Computed values

Task: estimate the HSE06@PBE result for double perovskite Ba$_2$ZnMoO$_6$ (at 4 GPa).
Answer: calculated band gap 4.1 eV

Task: estimate the PBE result for Fe$_2$SnSi [P$\bar{6}$m2] (at 9 GPa).
Answer: calculated band gap 0.0 eV

Q: What does PBE+D3(BJ) give for Mg$_6$ZnO$_7$ [R$\bar{3}$m] (+0.8% uniaxial strain along [0001])?
A: The calculated band gap is 3.2 eV.

Task: estimate the GW (G₀W₀@PBE) result for NaLiClBr [R3m].
Answer: calculated band gap 7.0 eV

Q: What does HSEsol give for SnPSe$_3$ [P2$_1$/c] (-3% uniaxial strain along [100], other dimensions held)?
A: The calculated band gap is 1.8 eV.
When unstrained SnPSe3 (P21/c) is measured, the band gap is 1.73 eV (single crystal).

Q: What does rev-vdW-DF2 give for KCuO [C2/c] (at 2.5 GPa)?
A: The calculated band gap is 1.6 eV.

Task: estimate the HSE03 result for Ti$_3$SiO$_8$ [P2/m] (-1.2% biaxial strain in the (001) plane).
Answer: calculated band gap 2.8 eV

Q: What does HSE06 give for CaPbSn$_2$O$_6$ [Pmm2] (on the lattice of CaPbZr2O6)?
A: The calculated band gap is 2.2 eV.